Task: estimate the GLLB-SC result for Sr2C3 in Pnnm (remark: doubtful).
Answer: harmonic average of the effective mass of holes over crystal directions 1.900 m0

Q: What does HSE06 give for hexagonal CTeZr₂ in P6₃/mmc?
A: The calculated band-gap energy is 0.00 eV.

Q: What does r2SCAN+rVV10 give for L12 MnPt3 in Pm-3m?
A: The near-Fermi-level density of states (DOS, window half-width ≈ 0.2 eV) is 0.711 states/eV per atom, the average v_F is 4.749 10⁵ m/s, the spin polarisation of the electronic states near the Fermi level is 21.67 % and the largest single-site spin moment (m_max) is 4.039 Bohr magnetons.
When it is measured, the ordered moment is 3.72 μB (for Mn, Mn site, incompletely ordered alloy, polarized neutron diffraction).

Q: What does AK13 give for orthorhombic FSY in Pnma (on the lattice of LaSF)?
A: The calculated min. direct gap is 4.160 eV.